Calculated properties

pyrite-type PtSb2 (space group Pa-3, #205); DFT-PBEsol; calculated band gap 0.0 eV [experiment: band gap = 0.1 eV (indirect, approximate, optical absorption)]
BiSb3Te6, sheet; HSE06@PBE; ionization potential 5.3 eV
Ge6O (space group P-31m, #162), 20 GPa; PBE+SOC (remark: doubtful: the k-mesh, or the interpolation on it, may be too coarse); density of states within about 0.2 eV of the Fermi level 0.410 states/eV per atom
CuPt-ordered InGaAs2; DFT (LDA); volume 25 Å³ per atom
SnPbGe2 (space group P-4m2, #115); DFT-PBEsol; lattice constant a 4.389 Å; lattice constant c 6.210 Å; density 6.540 g/cm³; mean distance to the nearest neighbour 2.675 Å; shortest distance from Ge to its first shell of neighbours 2.662 Å; longest distance from Ge to its first shell of neighbours 2.715 Å
Sr2FeI6 (space group Fm-3m, #225); PET-MAD-S 1.6 (machine-learned potential); volume 35 Å³ per atom
Ni2AsBr (space group P3m1, #156), 4 GPa; DFT (LDA); net moment 0.2 μB per atom
B2 RuAl; LAK; density of states within about 0.2 eV of the Fermi level 0.786 states/eV per atom; mean Fermi velocity 5.637 10⁵ m/s
Ni2SeS (space group P-6m2, #187), +2% uniaxial strain parallel to [1-100]; DFT-PBE; density of states within about 0.2 eV of the Fermi level 0.662 states/eV per atom; mean Fermi velocity 3.544 10⁵ m/s; energy relative to the unstrained cell 1.111 meV/atom; uniaxial stress, positive in tension 1.198 GPa
alpha-Ti, under biaxial strain of +1% in the (0001) plane, other dimensions fixed; DFT-PBE; lowest optical phonon at the zone centre (negative if imaginary) 134.8 cm⁻¹
Mo3ReS8 (space group P-6m2, #187), 3 GPa; GFN1-xTB (tight binding) (remark: doubtful: it relaxed to a cell whose proportions differ from the given one's by over 8%); density of states within about 0.4 eV of the Fermi level 0.212 states/eV per atom
Al2Pb (space group I4/mmm, #139); DFT-r2SCAN; energy of formation 0.3 eV per atom
Hf2ZrSiO8 (space group I-4m2, #119), (001) in-plane biaxial strain of -1.5%; rev-vdW-DF2; calculated band gap 4.1 eV
cubic Cs2SnBr6; PBE+D3(BJ) (remark: without LO-TO splitting); top optical phonon 200 cm⁻¹ [experiment: highest zone-centre phonon = 222 cm⁻¹ (298 K, nu3 (t1u) mode)]
HfTi3O8 (space group C2/m, #12), -0.75% uniaxial strain parallel to [001]; DFT-r2SCAN; calculated band gap 2.3 eV
PbZrS3 (space group P4mm, #99); DFT-PBE (remark: doubtful); mean electron mass 0.46 electron masses